[DFT (r2SCAN)] Sr2AuCu (Amm2): λ = 0.243, electron mean free path at 300 K = 11.71 nm
[DFT-PBEsol] magnesium indium selenide (MgIn2Se4) (I-42m, No. 121), +1.6% (110) biaxial strain: frequency of the lowest Γ-point optical mode (negative values denote imaginary frequencies) = 62.19 cm-1
[DFT-PBEsol] AlHf2SiGe (Imm2, No. 44): volume = 17 Å³/atom
[WC] Zr2S (P-3m1, No. 164): N(E) within ~0.2 eV of EF = 0.445 states/eV per atom, average vF = 3.458 10⁵ m/s
[DFT-PBEsol] ZnRh2Cu (I-4m2, No. 119): orientationally averaged ρλ figure of merit = 10.23 10⁻¹⁶ Ω m², basal-plane resistivity scaling figure of merit (ρ0λ) = 9.338 10⁻¹⁶ Ω m², ρ0λ along c = 12.66 10⁻¹⁶ Ω m², Hill-averaged Poisson ratio = 0.359, longitudinal wave velocity of the polycrystalline aggregate = 5.245 km/s, polycrystalline transverse sound velocity = 2.462 km/s
[r2SCAN+D3(BJ)] Sn3SSe5 (R3), +3.6% shear strain between [1-100] and [11-20]: mean NN distance = 2.641 Å, shortest center-to-vertex distance in the Se coordination polyhedron = 2.670 Å, longest center-to-vertex distance in the Se coordination polyhedron = 2.743 Å
[DFT (r2SCAN)] InHf4N4 (I4/m) (remark: without LO-TO splitting): ω_max(Γ) = 534 cm-1
[PET-MAD-S 1.6 (machine-learned potential)] HgMgTe2 (C2/m, No. 12): GH = 10.69 GPa, modulus of elasticity (Hill average) = 27.10 GPa, Hill-averaged Poisson ratio = 0.268, longitudinal wave velocity of the polycrystalline aggregate = 2.296 km/s, polycrystalline transverse sound velocity = 1.294 km/s, Debye temperature from elastic constants = 136.1 K